{"formula": "monoclinic HfTiCl8", "sg": "#3", "case": "+3% uniaxial strain along [001]", "xc": "PBE+D3(BJ)", "lattice constant a [Å]": 6.080, "lattice constant b [Å]": 7.288, "lattice constant c [Å]": 6.420, "density [g/cm³]": 3.164, "mean distance to the nearest neighbour [Å]": 2.322, "shortest distance from Cl to its first shell of neighbours [Å]": 2.182}
{"formula": "monoclinic Ca2MnGeO5", "sg": "#8", "xc": "PBE+U", "energy of formation [eV per atom]": -2.68}